Calculated properties

CsK2As7P4 (space group P-1, No. 2) was studied in r²SCAN+rVV10, where its largest Brillouin scattering figure of merit n⁷p²/ρv equals 4634.3 10⁻⁹ m² s/kg, its pressure coefficient of the mean refractive index equals 120.26 10⁻³ per GPa and its highest AO figure of merit for longitudinal acoustic waves equals 986.8 10⁻¹⁵ s³/kg. Within r²SCAN+rVV10, K4HgP2 (space group R-3m, No. 166) is found to have a largest Brillouin scattering figure of merit n⁷p²/ρv of 81.7 10⁻⁹ m² s/kg, a pressure coefficient of the mean refractive index of 3.34 10⁻³ per GPa, a maximum stress-optic constant C of 26.9 per TPa and a highest AO figure of merit for longitudinal acoustic waves of 3.12 10⁻¹⁵ s³/kg. AgPbSeF (space group P4/nmm, No. 129) was studied in r²SCAN+rVV10, where its largest Brillouin scattering figure of merit n⁷p²/ρv equals 652 10⁻⁹ m² s/kg, its pressure coefficient of the mean refractive index equals 6.74 10⁻³ per GPa, its maximum stress-optic constant C equals 39.87 per TPa and its highest AO figure of merit for longitudinal acoustic waves equals 27.45 10⁻¹⁵ s³/kg. Within r²SCAN+rVV10, AgTeO2(NO3) (space group Pbcn, No. 60) is found to have a largest Brillouin scattering figure of merit n⁷p²/ρv of 798 10⁻⁹ m² s/kg, a pressure coefficient of the mean refractive index of 18.99 10⁻³ per GPa, a maximum stress-optic constant C of 61.88 per TPa and a highest AO figure of merit for longitudinal acoustic waves of 35.4 10⁻¹⁵ s³/kg. Cs2PdH4 (space group P42/mnm) was studied in r²SCAN+rVV10, where its largest Brillouin scattering figure of merit n⁷p²/ρv equals 278.6 10⁻⁹ m² s/kg, its pressure coefficient of the mean refractive index equals 39.29 10⁻³ per GPa, its maximum stress-optic constant C equals 15.7 per TPa and its highest AO figure of merit for longitudinal acoustic waves equals 35.77 10⁻¹⁵ s³/kg. Within r²SCAN+rVV10, Rb2Zn3SiP4 (space group C222, No. 21) is found to have a largest Brillouin scattering figure of merit n⁷p²/ρv of 859 10⁻⁹ m² s/kg, a pressure coefficient of the mean refractive index of 13.41 10⁻³ per GPa, a maximum stress-optic constant C of 39.67 per TPa and a highest AO figure of merit for longitudinal acoustic waves of 23.9 10⁻¹⁵ s³/kg. Ca6N3H2I (space group P-3m1, No. 164) was studied in r²SCAN+rVV10, where its largest Brillouin scattering figure of merit n⁷p²/ρv equals 313 10⁻⁹ m² s/kg, its pressure coefficient of the mean refractive index equals 9.22 10⁻³ per GPa, its maximum stress-optic constant C equals 5.87 per TPa and its highest AO figure of merit for longitudinal acoustic waves equals 9.10 10⁻¹⁵ s³/kg. Sr4N2HCl (space group R-3m, No. 166) was studied in r²SCAN+rVV10, where its largest Brillouin scattering figure of merit n⁷p²/ρv equals 381 10⁻⁹ m² s/kg, its pressure coefficient of the mean refractive index equals 10.36 10⁻³ per GPa, its maximum stress-optic constant C equals 9.11 per TPa and its highest AO figure of merit for longitudinal acoustic waves equals 9.11 10⁻¹⁵ s³/kg. BaSrNH (space group R-3m, No. 166) was studied in r²SCAN+rVV10, where its largest Brillouin scattering figure of merit n⁷p²/ρv equals 1164 10⁻⁹ m² s/kg, its pressure coefficient of the mean refractive index equals 24.97 10⁻³ per GPa, its maximum stress-optic constant C equals 39.85 per TPa and its highest AO figure of merit for longitudinal acoustic waves equals 45.75 10⁻¹⁵ s³/kg. Ca2RuH6 (space group Fm-3m, No. 225) was studied in r²SCAN+rVV10, where its largest Brillouin scattering figure of merit n⁷p²/ρv equals 126 10⁻⁹ m² s/kg, its pressure coefficient of the mean refractive index equals 7.31 10⁻³ per GPa, its maximum stress-optic constant C equals 2.84 per TPa and its highest AO figure of merit for longitudinal acoustic waves equals 2.01 10⁻¹⁵ s³/kg. LaPSeS3 (space group I41cd, No. 110) was studied in r²SCAN+rVV10, where its largest Brillouin scattering figure of merit n⁷p²/ρv equals 1162 10⁻⁹ m² s/kg, its pressure coefficient of the mean refractive index equals 29.39 10⁻³ per GPa, its maximum stress-optic constant C equals 13.76 per TPa and its highest AO figure of merit for longitudinal acoustic waves equals 40.01 10⁻¹⁵ s³/kg. Tl2GeI4 (space group P-62m, No. 189) was studied in r²SCAN+rVV10, where its largest Brillouin scattering figure of merit n⁷p²/ρv equals 2733.3 10⁻⁹ m² s/kg, its pressure coefficient of the mean refractive index equals 77.95 10⁻³ per GPa, its maximum stress-optic constant C equals 45.84 per TPa and its highest AO figure of merit for longitudinal acoustic waves equals 206.3 10⁻¹⁵ s³/kg. Within r²SCAN+rVV10, hexagonal lanthanum tribromide is found to have a largest Brillouin scattering figure of merit n⁷p²/ρv of 356.4 10⁻⁹ m² s/kg, a pressure coefficient of the mean refractive index of 23.85 10⁻³ per GPa, a maximum stress-optic constant C of 8.37 per TPa and a highest AO figure of merit for longitudinal acoustic waves of 24.1 10⁻¹⁵ s³/kg. Within r²SCAN+rVV10, Pb6(Te2O6)(TeO3)2Br4 (space group C2/m) is found to have a largest Brillouin scattering figure of merit n⁷p²/ρv of 752.5 10⁻⁹ m² s/kg, a pressure coefficient of the mean refractive index of 24.12 10⁻³ per GPa and a highest AO figure of merit for longitudinal acoustic waves of 51.7 10⁻¹⁵ s³/kg. CdTi2O5 (space group Cmcm, No. 63) was studied in r²SCAN+rVV10, where its largest Brillouin scattering figure of merit n⁷p²/ρv equals 76.2 10⁻⁹ m² s/kg, its pressure coefficient of the mean refractive index equals -0.42 10⁻³ per GPa, its maximum stress-optic constant C equals 7.2 per TPa and its highest AO figure of merit for longitudinal acoustic waves equals 0.66 10⁻¹⁵ s³/kg. Pb6MoO6(BO3)2 (space group Cmcm, No. 63) was studied in r²SCAN+rVV10, where its largest Brillouin scattering figure of merit n⁷p²/ρv equals 671 10⁻⁹ m² s/kg, its pressure coefficient of the mean refractive index equals 26.33 10⁻³ per GPa, its maximum stress-optic constant C equals 15.7 per TPa and its highest AO figure of merit for longitudinal acoustic waves equals 53.5 10⁻¹⁵ s³/kg. perovskite barium zirconium trisulfide was studied in r²SCAN+rVV10, where its largest Brillouin scattering figure of merit n⁷p²/ρv equals 837.2 10⁻⁹ m² s/kg, its pressure coefficient of the mean refractive index equals 10.20 10⁻³ per GPa, its maximum stress-optic constant C equals 13.7 per TPa and its highest AO figure of merit for longitudinal acoustic waves equals 10.68 10⁻¹⁵ s³/kg. sodium tetrachlorozincate (space group Pnma, No. 62) was studied in r²SCAN+rVV10, where its largest Brillouin scattering figure of merit n⁷p²/ρv equals 141.8 10⁻⁹ m² s/kg, its pressure coefficient of the mean refractive index equals 19.38 10⁻³ per GPa, its maximum stress-optic constant C equals 3.8 per TPa and its highest AO figure of merit for longitudinal acoustic waves equals 9.29 10⁻¹⁵ s³/kg.